compound & space group & system & method & result \\
\hline
wurtzite GaN & P63mc & Al on Ga's site next to interstitial N, charge +2, C1 symmetry, atom: the defect's N, with 1 N and 1 Al as neighbours & r2SCAN meta-GGA & largest wavenumber from the one-atom partial Hessian (rest of the lattice frozen) 1387 1/cm; Einstein-oscillator wavenumber ν̃_E for one atom vibrating along its second-stiffest axis in an otherwise rigid lattice 280 1/cm; lowest principal Einstein frequency of the atom with the rest of the lattice held fixed 207 1/cm \\
alpha-Al$_{2}$O$_{3}$ & - & $\mathrm{C_{O}}$-$\mathrm{Si_{Al}}$, charge +1, C1 symmetry, atom: the defect's C, with 1 Si and 3 Al as neighbours & r2SCAN meta-GGA & largest wavenumber from the one-atom partial Hessian (rest of the lattice frozen) 847 1/cm; Einstein-oscillator wavenumber ν̃_E for one atom vibrating along its second-stiffest axis in an otherwise rigid lattice 589 1/cm; lowest principal Einstein frequency of the atom with the rest of the lattice held fixed 446 1/cm \\
zinc-blende SiC & - & $\mathrm{C_{Si}}$-$\mathrm{C_{Si}}$, 3C polytype, charge +1, Cs symmetry, atom: the defect's C with the longer distance to its nearest C, with 4 C as neighbours & r2SCAN meta-GGA & largest wavenumber from the one-atom partial Hessian (rest of the lattice frozen) 775 1/cm; Einstein-oscillator wavenumber ν̃_E for one atom vibrating along its second-stiffest axis in an otherwise rigid lattice 693 1/cm; lowest principal Einstein frequency of the atom with the rest of the lattice held fixed 625 1/cm \\
wurtzite AlN & P6$_{3}$mc, hexagonal & $\mathrm{O_{N}}$-$\mathrm{V_{N}}$, charge -2, Cs symmetry, atom: the defect's O, with 3 Al as neighbours & PBEsol at r2SCAN's lattice & largest wavenumber from the one-atom partial Hessian (rest of the lattice frozen) 609 1/cm \\
beta-Ga$_{2}$O$_{3}$ & - & $\mathrm{C_{O}}$-$\mathrm{Si_{Ga}}$, charge 0, at a 3-fold site of O and a 4-fold site of Ga, C1 symmetry, atom: the defect's C, with 1 Si and 2 Ga as neighbours & r2SCAN meta-GGA & largest wavenumber from the one-atom partial Hessian (rest of the lattice frozen) 898 1/cm; Einstein-oscillator wavenumber ν̃_E for one atom vibrating along its second-stiffest axis in an otherwise rigid lattice 796 1/cm; lowest principal Einstein frequency of the atom with the rest of the lattice held fixed 395 1/cm \\
zinc-blende GaP & F$\bar{4}$3m, cubic & $\mathrm{N_{P}}$-$\mathrm{Si_{Ga}}$, charge -1, Cs symmetry, atom: the defect's N, with 1 Si and 2 Ga as neighbours & r2SCAN meta-GGA & largest wavenumber from the one-atom partial Hessian (rest of the lattice frozen) 727 1/cm; Einstein-oscillator wavenumber ν̃_E for one atom vibrating along its second-stiffest axis in an otherwise rigid lattice 555 1/cm; lowest principal Einstein frequency of the atom with the rest of the lattice held fixed 228 1/cm \\
HfSiO$_{4}$ & I4$_{1}$/amd, tetragonal & $\mathrm{La_{Hf}}$-$\mathrm{N_{O}}$, charge 0, Cs symmetry, atom: the defect's N, with 1 Si, 1 Hf and 1 La as neighbours & r2SCAN meta-GGA & largest wavenumber from the one-atom partial Hessian (rest of the lattice frozen) 753 1/cm; Einstein-oscillator wavenumber ν̃_E for one atom vibrating along its second-stiffest axis in an otherwise rigid lattice 399 1/cm; lowest principal Einstein frequency of the atom with the rest of the lattice held fixed 261 1/cm \\
rutile SnO2 & P42/mnm & N on O's site next to N on O's site, charge +2, C1 symmetry, atom: one of the defect's two N, with 1 N and 3 Sn as neighbours & r2SCAN meta-GGA & largest wavenumber from the one-atom partial Hessian (rest of the lattice frozen) 958 1/cm; Einstein-oscillator wavenumber ν̃_E for one atom vibrating along its second-stiffest axis in an otherwise rigid lattice 521 1/cm; lowest principal Einstein frequency of the atom with the rest of the lattice held fixed 301 1/cm \\